First-principles data

A Ga atom (bonded to 5 O; 3.81 Å from the defect) at interstitial H (charge +1; as a hydroxyl; nearest metals Ga at 2.4 Å, Ga at 2.7 Å, In at 2.7 Å, Zn at 2.8 Å and Ga at 2.9 Å) in a-In–Ga–Zn–O with cation ratio In:Ga:Zn = 2:3:1 was studied in r2SCAN (remark: such values missed their lab check; a learned potential made the glass), where its quadrupole coupling C_Q of ⁷¹Ga equals -8.7 MHz and its field-gradient asymmetry η equals 0.67. Within LC-ωPBE-D3(BJ)/SMD//B3LYP-D4, HF₂⁻ attack on Ge(SiH₃)(OH)₂–H (molecular model of SiGe) in water with rupture of the Ge–H bond (3 additional explicit H₂O, etchant at 1 mol L⁻¹, associative reaction path) (remark: this method missed its lab check; the change with temperature is unreliable; ωB97M-V's barriers for Ge and SiGe are far above those from measured etch rates) is found to have a log10 of the Eyring rate per bond in s⁻¹ (80 °C, 1 mol/L of etchant) of -6.2. the gas-phase reaction SiH2(NEt2)2 → SiH2(NEt2) + NEt2 was studied in a collision-limit estimate on ωB97M(2)//PBE0-D3(BJ) (remark: not checked against measurements), where its log10 of an upper bound on the high-pressure rate constant in s⁻¹ (200 °C) equals -22.5, its log10 of an upper bound on the high-pressure rate constant in s⁻¹ (300 °C) equals -14.9 and its log10 of an upper bound on the high-pressure rate constant in s⁻¹ (400 °C) equals -9.6. Within RPBE//rev-vdW-DF2, the elementary step TiI₄* + AlCl₂* → AlCl₂I* + TiI₃* on the Al-terminated (110) surface of γ-TiAl (remark: this method puts whole depositions too far uphill; may include the slab's own magnetism; an adsorbed state has a lower form, perhaps behind a barrier) is found to have a reaction energy (each species adsorbed separately) of -1.05 eV. Within LAK on r2SCAN geometries, a Zn atom (neighbours O at 1.89, 1.96 and 2.03 Å; nearest metal Zn at 2.86 Å; 1.92 Å from the defect) at an O vacancy (charge +1; the missing O was bonded to 1 Ga and 3 Zn; nearest metals Zn at 1.6 Å, Zn at 1.9 Å, Zn at 2.2 Å, Ga at 3.2 Å and Zn at 3.2 Å) in amorphous Ga-Zn-O with Ga:Zn = 1:2 (remark: not checked against measurements; a learned potential made the glass; the isotropic part lacks core polarization; this form is never the stable one in HSE06) is found to have an isotropic ⁶⁷Zn hyperfine coupling of 140 MHz, a principal ⁶⁷Zn hyperfine value (smallest in size) of 129 MHz, a principal ⁶⁷Zn hyperfine value (middle in size) of 133 MHz and a principal ⁶⁷Zn hyperfine value (largest in size) of 157 MHz. Within ωB97M-V//ωB97X-D3(BJ), gaseous SnF4(py) (name: tetrafluoro(pyridine)tin) (remark: not checked against measurements) is found to have a vertical ionization energy of 10.94 eV, an adiabatic ionization energy (the cation is in loosely held pieces) of 10.19 eV, a vertical electron affinity of 0.74 eV, an adiabatic electron affinity of 1.44 eV and an anion vertical detachment energy of 2.97 eV. the dissociation of SiH₃N(C(CH₃)(NCH(CH₃)₂))(CH(CH₃)₂)* into SiH₂N(C(CH₃)(NCH(CH₃)₂))(CH(CH₃)₂)* and H* on Co/Si-terminated CoSi(100) was studied in r2SCAN+rVV10//rev-vdW-DF2 (remark: not checked against measurements; the slab's lower magnetic state isn't used), where its reaction energy (each species adsorbed separately) equals -0.13 eV. Within HSE06 on r2SCAN geometries (VASP), Sn substituting for Si at the (111) coherent twin boundary in Si [Fd3̄m] (q = 0) (remark: not checked against measurements) is found to have a segregation energy (on the site nearest the fault plane, negative if bound) of -0.050 eV. [Ce(C₃H₃O₄)(H₂O)₇]2+ (solvent: water) (capped square antiprismatic, doublet, ligand bound by 2 carboxyl O, protonated at carboxyl O; ligand, in any protonation state: malonate) was studied in ωB97M-V/SMD//B3LYP-D4 with no outer waters, where its lowest Wiberg bond order from Ce to the ligand's carboxyl O equals 0.28, its highest Wiberg bond order from Ce to the ligand's carboxyl O equals 0.29, its lowest Wiberg bond order from Ce to water equals 0.29 and its highest Wiberg bond order from Ce to water equals 0.30. Within r2SCAN, Zn replacing In (Zn_In) in InAs (q = -1) (remark: the host's gap nearly or wholly closes in this functional) is found to have a stretching force constant between Zn and As (the 4 nearest As) of 3.6 eV/Å². Within DD-PBE0, interstitial O in amorphous InGaZnO4 (cooled at 270 K/ps) (at a site where it rests at charge 0 as a peroxide ion, with O bonded to Zn at 2.00 Å, In at 2.07 Å, Ga at 2.30 Å, and O bonded to Ga at 1.95 Å, In at 2.31 Å, In at 2.56 Å, Fermi level at the conduction band minimum, against ½O2) (remark: a learned potential made the glass; not checked against measurements, and a related check on crystals missed; one site in one model; includes a lasting rearrangement of the glass) is found to have a formation energy (charge -2) of -1.69 eV. thermal atomic layer deposition of rhodium on Rh(111) from dicarbonyl(ethylcyclopentadienyl)rhodium with N₂O as the co-reactant (doses: 10 Pa for 2 s then 100 Pa for 10 s, with 5 s purges) was studied in a mean-field microkinetic model on optB88-vdW//rev-vdW-DF2 (worse than guessing on published processes) (remark: this model missed its lab check; the model has no sink for the precursor's carbon, so any that stays limits growth; no growth of Rh, with solid C favoured; that may be false, as this functional puts deposition too far uphill), where its net Rh growth per cycle (100 °C) equals 0.023 atoms/nm². A C atom (bonded to H, 2 C and Co; one of 5 alike) of intact adsorbed CoCp(CO)2 on hydroxyl-covered monoclinic HfO₂(1̄11) with OH densities of 2.3 nm⁻² (terminal) and 2.3 nm⁻² (bridging) (adsorbed at a surface density of 0.76 × 10¹⁴ per cm²) was studied in r2SCAN ΔSCF on r2SCAN+rVV10 geometries (remark: not checked against measurements; a bond of the surface opens; less sure, as electrons probably drifted into a level that the hole pulls down), where its core-level C 1s binding-energy shift (relative to C bonded to H, 2 C and Co in gaseous CoCp(CO)2) equals -1.11 eV and its final-state (screening) part of the C 1s shift (relative to C bonded to H, 2 C and Co in gaseous CoCp(CO)2) equals -1.17 eV. A suspended 0.87 nm diameter [100]-oriented nanowire of Al [Fm3̄m] (15 atoms per unit cell, T = 300 K, transport along the wire axis) was studied in PBEsol on rescaled r2SCAN geometries (remark: not checked against measurements), where its ballistic conductance equals 8.02 G₀, its ballistic conductance per cross-sectional area equals 1.03 ×10¹⁵ S/m², its ratio to the bulk's ballistic conductance per area equals 0.663 and its ratio to the bulk's conductivity (at the same constant relaxation time) equals 0.451. Within r2SCAN with HSE06 band edges, B replacing O (B_O) in rhombohedral BaTiO₃ [R3m] (remark: a charge may not be stable; the carriers may be the host's own; a further charge may be stable) is found to have a lowest stable charge of -3 e. Within HSE06 on r2SCAN geometries, an O atom (neighbours Zn at 1.86 Å (which has 3 O), Zn at 2.00 Å (4 O), Zn at 2.03 Å (4 O), In at 2.17 Å (5 O); 2.91 Å from the defect) at an O vacancy holding one H (charge +1; as H on metal; the missing O was bonded to 1 In and 2 Zn; nearest metals Zn at 1.9 Å, In at 2.1 Å, Zn at 2.4 Å, Zn at 3.0 Å and Zn at 3.0 Å) in amorphous In-Ga-Zn oxide (In:Ga:Zn = 1:3:6) (remark: such values missed their lab check; a learned potential made the glass) is found to have a quadrupole coupling C_Q of ¹⁷O of -2.01 MHz and a field-gradient asymmetry η of 0.67. Within RPBE + defect scattering theory, C replacing Si (C_Si) in NiSi₂ [Fm3̄m] (remark: not checked against measurements; the real crystal may never be dilute in its defects) is found to have a residual resistivity in the dilute limit of 5.22 μΩ cm per at.%. the CH₂CH₂CH₂CH₂CH ring adsorbed on Al/Sc-terminated Al₃Sc(111) was studied in rev-vdW-DF2, where its shortest bond from adsorbate C to surface Al equals 2.17 Å, its shortest bond from adsorbate C to surface Sc equals 2.58 Å, its shortest bond from adsorbate H to surface Sc equals 2.08 Å and its longest C-C bond length within the adsorbate equals 1.56 Å. Within PBEsol, germanium-doped Hf₀.₅Zr₀.₅O₂ in the polar Pca2_1 phase, Ge on 3.12% of cation sites (unstressed, one Zr₁₆Hf₁₅GeO₆₄ special quasi-random structure, single-domain, long axis labelled 1, positive 3 along the polarization relative to the fluorite parent phase) (remark: not checked against measurements) is found to have an elastic constant C44 of 83 GPa, an elastic constant C55 of 80 GPa and an elastic constant C66 of 119 GPa. Pb adatom on free-standing 1L 1H-MoS₂ with one V_Mo point defect (initial adsorption site, periodic layer of 80 atoms per supercell) was studied in r2SCAN+rVV10, where its highest filled level relative to the vacuum (on the atom's side) equals -5.31 eV and its lowest empty level relative to the vacuum (on the atom's side) equals -4.91 eV. the gas-phase reaction SiH3(NEt2) + H2O → SiH3(OH) + HNEt2 was studied in ωB97M-V//PBE0-D3(BJ) (remark: not checked against measurements), where its reaction enthalpy at 298 K equals -41.3 kJ/mol, its Gibbs energy of reaction at 298 K and 1 bar equals -45 kJ/mol, its Gibbs energy of reaction at 500 K and 1 bar equals -49 kJ/mol and its Gibbs energy of reaction at 700 K and 1 bar equals -53 kJ/mol. Ru impurity in HfN [Fm3̄m] (chemical potentials bounded by the elemental phases or spontaneous vacancy formation, competing compounds not considered) was studied in PBEsol on r2SCAN geometries (remark: the same calculation in r2SCAN missed its lab check), where its equilibrium activation energy of diffusion by N vacancies, from its most stable site (Hf-rich) equals 3.11 eV and its equilibrium activation energy of diffusion by N vacancies, from its most stable site (N-rich) equals 8.69 eV. a peroxide defect (q = +2) formed by hole self-trapping in amorphous Ga-Zn oxide with Ga:Zn = 1:5 (on atoms within a few Å of an O site at the VBM, initial O–Zn bond lengths 1.89, 1.90 and 1.92 Å) was studied in HISS (remark: a learned potential made the glass; not checked against measurements, and a related check on crystals missed; one site in one model), where its transition level below conduction band (+2/0) equals 2.35 eV and its transition level above valence band (+2/0) equals 1.15 eV. Within CCSD(T)//ωB97X-D3(BJ), GeFCl⁺ formation from gas-phase GeFCl₂ (e⁻ + GeFCl₂ → GeFCl⁺ + Cl + 2e⁻) (remark: not checked against measurements) is found to have a thermochemical threshold energy at 0 K of 12.51 eV. the intermediate in the aqueous cleavage of the In-N bond of In(OH)2(H2O)-NHIn(OH)2(H2O) (a cluster model of InN) by HF with H3O⁺ (3 further explicit waters, etchant at 1 mol/L, its parts already together, a path on which the metal first binds the new group; at this point: with the bond whole and a new group other than water on the metal) was studied in B3LYP-D4/C-PCM, where its In-N distance (bond to the leaving group) equals 2.198 Å, its In-F distance (new bond) equals 2.058 Å and its angle between the new bond and the bond to the leaving group equals 167 degrees. Within HSE06, an O vacancy with added S near the interface of amorphous HfO2 on amorphous InGaZn4O7 (0.2 Å into the amorphous HfO2 from interface 1) (remark: one site in one model; shallow levels aren't counted; includes a wider rearrangement of the stack) is found to have a stable charge with the Fermi level at the VBM of amorphous InGaZn4O7 of 4 e and a stable charge with the Fermi level at the CBM of amorphous InGaZn4O7 of 0.00 e. the gas-phase reaction Cr(vtms)(CO)5 → Cr(vtms)(CO)4 + CO (vtms: vinyltrimethylsilane) was studied in ωB97M(2)//PBE0-D3(BJ) (remark: this method missed its lab check), where its bond dissociation enthalpy at 298 K equals 130.6 kJ/mol. Within r2SCAN-D4/SMD//B3LYP-D4, the aqueous cleavage of the Si-N bond of Si(OH)3-NHSiF3 (a cluster model of silicon nitride) by H3PO4 (3 further explicit waters, etchant at 1 mol/L, associative path) (remark: this method missed its lab check) is found to have a Gibbs energy of the third intermediate relative to the separated reactants (adduct, 25 °C) of 51.3 kJ/mol, a Gibbs energy of the fourth transition state relative to the separated reactants (Si-N breaks and 2 H transfers, 25 °C) of 52.4 kJ/mol and a Gibbs energy of the product complex relative to the separated reactants (25 °C) of -20.5 kJ/mol. the reaction 4/3 Al(C2H5)3(g) + NiCp(NO)(g) → NiAl(s) + 1/3 AlCp(g) + 2/3 CpH(g) + 4 C2H4(g) + 5/3 H2(g) + NO(g) was studied in optB88-vdW//rev-vdW-DF2 (remark: this method missed its lab check, putting depositions too far uphill), where its electronic reaction energy equals 3.50 eV, its reaction free energy with each gas at 1 bar (200 °C) equals -0.46 eV, its reaction free energy with each gas at 1 bar (300 °C) equals -1.16 eV and its reaction free energy with each gas at 1 bar (400 °C) equals -1.86 eV. Pt replacing Ge (Pt_Ge) in GeSi₃ [P4̄m2] (atomically ordered alloy) was studied in HSE06 (remark: this method missed its lab check), where its highest stable charge equals 1 e. one Pd atom on free-standing monolayer 1T-HfSe2 with two Se vacancies, one in each face and as close as they can be was studied in r2SCAN+rVV10 (remark: this method missed its lab check; the empty opening is metastable), where its binding energy (at its deepest site, against the free atom, positive if bound) equals 5.53 eV, its energy relative to the free atom (at the transition state for passing through) equals -4.57 eV, its energy relative to bulk Pd (at its deepest site) equals -1.09 eV, its energy relative to bulk Pd (at the transition state for passing through) equals -0.13 eV, its energy relative to an adatom on the pristine sheet (at its deepest site) equals -1.92 eV and its energy relative to an adatom on the pristine sheet (at the transition state for passing through) equals -0.96 eV. Within transition-state theory on RPBE with r2SCAN+rVV10's prefactor, a single copper adatom on W(110) whose surface layer is a quarter Pt (remark: not checked against measurements; the added element's arrangement is assumed; the prefactor is assumed, and may be tenfold off) is found to have a rate per path of exchange with a surface atom (25 °C) of 71000 s⁻¹, a rate per path of exchange with a surface atom (100 °C) of 2.2e+06 s⁻¹, a rate per path of exchange with a surface atom (250 °C) of 1.1e+08 s⁻¹ and a rate per path of exchange with a surface atom (400 °C) of 9.2e+08 s⁻¹.